Computed values

GaAl3As2SbP (Pm), neutral As interstitial, 32-atom cell, from the pure elements by DFT-LDA (remark: doubtful: it includes the strain energy of another functional's geometry) -> E_f 2.4 eV
ordered W0.5Mo0.5S2 (P-3m1), neutral S antisite on the Mo site (S_Mo), 48-site supercell, all Δμ = 0 relative to the elemental phases by PBE+D3(BJ) -> E_f 5.9 eV
anti-Th3P4-type La4Sb3, neutral La self-interstitial (La_i), 28-site supercell, μ_La at the La-rich limit by r²SCAN (remark: doubtful: it includes the strain energy of another functional's geometry) -> E_f 2.6 eV
2H-tungsten disulfide (P6_3/mmc), neutral S vacancy (V_S), 24-site supercell, μ_W at the W-rich limit by PET-OMat-S (machine-learned potential) (remark: doubtful: it includes the strain energy of another functional's geometry) -> E_f 1.8 eV
tsumoite (bismuth monotelluride), neutral O interstitial (O_i), 36-site supercell, μ_Te at the Te-rich limit by MACE-MPA-0+D3(BJ) (machine-learned potential) -> E_f -0.8 eV
As2Sb2SeTe5 (Cm), neutral Te vacancy (V_Te) (site 3 of 5), 30-site supercell, all Δμ = 0 relative to the elemental phases by PET-MAD-S 1.6 (machine-learned potential) -> E_f 1.4 eV
Na3BN2 (P2_1/c), neutral B vacancy (V_B), 24-site supercell, all Δμ = 0 relative to the elemental phases by TPSS (remark: doubtful: it includes the strain energy of another functional's geometry) -> E_f 4.9 eV
indium monotelluride (I4/mcm), neutral In vacancy (V_In) (10-fold site), 32-site supercell, μ_In at the In-rich limit by DFT-LDA (remark: doubtful: it includes the strain energy of another functional's geometry) -> E_f 0.3 eV
TaWS2Se2 (P-6m2), neutral Li interstitial (Li_i), 24-site supercell, all Δμ = 0 relative to the elemental phases by vdW-DF-C09 (remark: doubtful: it includes the strain energy of another functional's geometry) -> E_f -1.6 eV
MgHf2N3I (P4/mmm), neutral N self-interstitial (N_i), 28-site supercell, all Δμ = 0 relative to the elemental phases by GGA-PBEsol -> E_f 1.5 eV
NbWTe4 (P-6m2), neutral W vacancy (V_W), 24-site supercell, all Δμ = 0 relative to the elemental phases by MACE-MPA-0 (machine-learned potential) (remark: doubtful: it includes the strain energy of another functional's geometry) -> E_f 1.2 eV
WMoSe4, neutral W vacancy in a sheet, 36-atom cell, from the pure elements by GGA-PBE (remark: doubtful: it includes the strain energy of another functional's geometry) -> E_f 5.5 eV
bismuth oxytelluride (I4/mmm), neutral Te self-interstitial (Te_i), 25-site supercell, all Δμ = 0 relative to the elemental phases by MACE-MPA-0 (machine-learned potential) -> E_f 3.1 eV
Tl3SbS3 (R3m), neutral S antisite on the Sb site (S_Sb), 28-site supercell, all Δμ = 0 relative to the elemental phases by PET-OMat-S (machine-learned potential) -> E_f 1.6 eV
TaW3Se8 (Pmm2), neutral Ta-on-W antisite (site 1 of 3), 24-atom cell, from the pure elements by GGA-PBEsol (remark: doubtful: it includes the strain energy of another functional's geometry) -> E_f -0.8 eV
lithium thiogallate (R3m), neutral Li vacancy (V_Li), 28-site supercell, all Δμ = 0 relative to the elemental phases by GGA-PBE -> E_f 3.3 eV
ordered SnS1.25Se0.75 (R3m), neutral Se antisite on the S site (Se_S) (site 2 of 3), 24-site supercell, all Δμ = 0 relative to the elemental phases by DFT-LDA (remark: doubtful) -> E_f 0.3 eV
TeSe5 (P1), neutral Te self-interstitial (Te_i), 30-site supercell, μ_Te at the Te-rich limit by r²SCAN (remark: doubtful: it includes the strain energy of another functional's geometry) -> E_f 2.8 eV
GeSi4C4Sn (P3m1), neutral Si vacancy (V_Si) (site 3 of 4), 30-site supercell, all Δμ = 0 relative to the elemental phases by GGA-PBEsol -> E_f 4.2 eV
In3Ga5As8 (Amm2), neutral Ga vacancy (site 1 of 3), 32-atom cell, from the pure elements by WC (remark: doubtful: it includes the strain energy of another functional's geometry) -> E_f 2.5 eV
GaAlN2 (P3m1), neutral Al interstitial, under +1.6% of biaxial strain in the (0001) plane, 32-atom cell, from the pure elements by GGA-PBEsol -> E_f 8.2 eV
V2MoRu (Fm-3m), neutral Mo vacancy (Vac_Mo), 32-site supercell, all Δμ = 0 relative to the elemental phases by r²SCAN -> E_f 2.4 eV
gallium phosphide (R-3m), neutral Ga vacancy (V_Ga), 28-site supercell, μ_Ga at the Ga-rich limit by r²SCAN -> E_f 3.2 eV
germanium (Ia-3), neutral Ge vacancy (V_Ge), 32-site supercell, all Δμ = 0 relative to the elemental phases by r²SCAN -> E_f 1.5 eV; vs expt.: Ge (Fd-3m): vacancy formation energy 192.9 kJ/mol